DFT results

At the HSE06@PBE level, an ultrathin sheet of rhombohedral Sn$_3$S$_5$Se (R3) (3-layer stack) shows a theoretical electronic band gap of 1.96 eV.
At the LDA level, the (110) surface of RbKCl2 (P4/mmm) (6.3 Å film) shows an electron affinity of 1.43 eV.